First-principles data

a metal-ferroelectric-metal stack of (001)-oriented P4mm KNbO<sub>3</sub> and Rh(001) electrodes at zero bias (16 cation planes thick, ending in NbO2 below and KO above, fcc Rh strained to fit the film, abrupt single-domain model) was studied in r²SCAN+rVV10 (remark: not checked against measurements), where its minimum in-plane principal strain applied to the electrode to match the film (positive for tension) equals 4.6 % and its upper principal value of the electrode's lattice-mismatch strain when fitted to the film (positive if stretched) equals 4.6 %.